First-principles data

PBEsol on HSE06 geometries run on monoclinic HfO2 (space group P21/c), Nb on Hf's site next to interstitial F, charge -2, spin 1, about C1 symmetry, nucleus: Hf with 7 O at 2.03 to 2.35 Å and 1 F at 2.27 Å, 3.38 Å from the atom with the most spin (remark: hardly checked against measurements for such a metal; the isotropic part lacks core polarization) finished: isotropic component of the ¹⁷⁷Hf hyperfine tensor = 5.86 MHz, dipolar ¹⁷⁷Hf hyperfine coupling constant T (A∥ = a_iso + 2T) = -0.10 MHz